B at the Σ13 (320)[001] symmetric tilt grain boundary in fcc Cu, ground-state solute position, one solute per 0.69 nm² of boundary | r2SCAN meta-GGA | nearest Cu neighbor distance of the B solute: 2.07 Å | Bader charge of the boron solute: -0.36 e | Voronoi polyhedral volume of the B solute atom: 8.3 Å^3